Computed values

Within G0W0 from r²SCAN, NbBi2O4Cl3 (P21/m) is found to have a calculated G₀W₀ gap of 3.32 eV.
Within RPBE, Ni2GeSi (P21/m) (remark: −0.02 eV on another face) is found to have a DFT-RPBE adsorption energy E_ads of H of -0.44 eV.
Ga2Co6N (I4/mmm) was studied in r2SCAN, where its G equals 75 GPa and its E-modulus equals 200 GPa.
Ba8K4SbAs3O4 (P1) was studied in r²SCAN+rVV10, where its calculated band gap equals 1.54 eV.